Computed values

According to r2SCAN, against HSE06's band edges, a Li substitutional on Zn in 15R-SZn (remark: with a trapped carrier that spread in a larger cell) has a deepest defect level measured from the nearest band edge of 0.44 eV and an acceptor level above the VBM of 0.44 eV. According to a hydrogen-like model (on r2SCAN+rVV10's band mass), a H interstitial defect in Hg₂Se₃Zn (Cc) (remark: a hydrogen-like estimate) has a deepest defect level measured from the nearest band edge of 0.00 eV and a defect donor level below the conduction band edge of 0.00 eV. According to r2SCAN+rVV10, against HSE06's band edges, interstitial Fe in MgHg2Te3 (Cc) has a deepest defect level measured from the nearest band edge of 0.31 eV. At the a hydrogen-like model (on r2SCAN+rVV10's band mass) level, interstitial H in In8SbAs7 (F-43m) (remark: a hydrogen-like estimate) shows a deepest defect level measured from the nearest band edge of 0.00 eV and a defect donor level below the conduction band edge of 0.00 eV. According to r2SCAN+rVV10, against HSE06's band edges, a Li substitutional on Mg in AgGaMg₂Te₄ (I4̄2m) has a deepest defect level measured from the nearest band edge of 0.29 eV and a dopant acceptor ionization energy EA − EV of 0.29 eV. At the r2SCAN+rVV10, against HSE06's band edges level, a B substitutional on C in C₁₈F₁₆ (P1̄) shows a deepest defect level measured from the nearest band edge of 1.71 eV, a defect donor level below the conduction band edge of 2.99 eV and a dopant acceptor ionization energy EA − EV of 1.83 eV. According to r2SCAN, against HSE06's band edges, an Al interstitial defect in Bi₁₂GeO₂₀ (I23) has a deepest defect level measured from the nearest band edge of 0.82 eV. According to r2SCAN, against HSE06's band edges, a Mg interstitial defect in BiNbO₄ (P1̄) has a deepest defect level measured from the nearest band edge of 0.54 eV. According to r2SCAN, against HSE06's band edges, interstitial Mg in ilmenite-type ZnTiO3 (R-3) has a deepest defect level measured from the nearest band edge of 0.90 eV. At the r2SCAN+rVV10, against HSE06's band edges level, an As substitutional on Se in BaIn₂Se₄ (Fddd) shows a deepest defect level measured from the nearest band edge of 1.13 eV, a defect donor level below the conduction band edge of 1.93 eV and a dopant acceptor ionization energy EA − EV of 1.13 eV. At the r2SCAN+rVV10, against HSE06's band edges level, a Ge substitutional on P in P₂Sr₃ (C2/m) shows a deepest defect level measured from the nearest band edge of 0.99 eV, an ionisation energy ΔED of the germanium donor of 1.71 eV and an EA − EV for Ge of 1.26 eV. According to r2SCAN, against HSE06's band edges, a Cu interstitial defect in ordered Ga₁.₅Al₀.₅O₃ (P1̄) has a deepest defect level measured from the nearest band edge of 1.33 eV. According to r2SCAN, against HSE06's band edges, a Sc substitutional on Zr in orthorhombic O₃PbZr has a deepest defect level measured from the nearest band edge of 0.37 eV and an acceptor level above the VBM of 0.37 eV. According to r2SCAN+rVV10, against HSE06's band edges, As on Se's site in AgAlGeSe4 (I-4) has a deepest defect level measured from the nearest band edge of 1.18 eV, a defect donor level below the conduction band edge of 2.00 eV and a dopant acceptor ionization energy EA − EV of 1.18 eV. According to a hydrogen-like model (on r2SCAN+rVV10's band mass), a Li substitutional on Zn in ordered ZnTe₀.₈Se₀.₂ (P3m1) (remark: a hydrogen-like estimate) has a deepest defect level measured from the nearest band edge of 0.10 eV and a dopant acceptor ionization energy EA − EV of 0.10 eV. At the r2SCAN, against HSE06's band edges level, As on Se's site in Cu2Al2Se3S (C2) shows a deepest defect level measured from the nearest band edge of 1.06 eV and a dopant acceptor ionization energy EA − EV of 1.06 eV. According to r2SCAN+rVV10, against HSE06's band edges, a H interstitial defect in F₂OSb₄Sr₈ (I4/mmm) has a deepest defect level measured from the nearest band edge of 0.56 eV, a defect donor level below the conduction band edge of 0.99 eV, an acceptor level above the VBM of 0.56 eV and a defect formation energy of interstitial hydrogen in the +1 charge state for EF at the top of the valence band of 0.69 eV. At the r2SCAN, against HSE06's band edges level, interstitial Mg in ZrSn2O6 (P-31m) shows a deepest defect level measured from the nearest band edge of 0.97 eV. At the r2SCAN, against HSE06's band edges level, a Si interstitial defect in orthorhombic N₅Ta₃ shows a deepest defect level measured from the nearest band edge of 0.10 eV. According to r2SCAN+rVV10, against HSE06's band edges, a H interstitial defect in BaKNbS₄ (Pnma) has a deepest defect level measured from the nearest band edge of 1.04 eV, a defect donor level below the conduction band edge of 1.04 eV, an acceptor level above the VBM of 1.93 eV and a defect formation energy of interstitial hydrogen in the +1 charge state for EF at the top of the valence band of -0.13 eV. At the r2SCAN, against HSE06's band edges level, interstitial Al in SnNbO4 (Cm) shows a deepest defect level measured from the nearest band edge of 0.42 eV. According to r2SCAN, against HSE06's band edges, K on Sm's site in Sm2MgPdO6 (P21/c) (remark: 4f levels left out) has a deepest defect level measured from the nearest band edge of 0.85 eV. According to r2SCAN, against HSE06's band edges, a Co interstitial defect in Ag₂In₂S₅Zn (Cm) has a deepest defect level measured from the nearest band edge of 0.58 eV. According to r2SCAN+rVV10, against HSE06's band edges, interstitial Mg in Zn4Te3Se (P-43m) has a deepest defect level measured from the nearest band edge of 0.33 eV.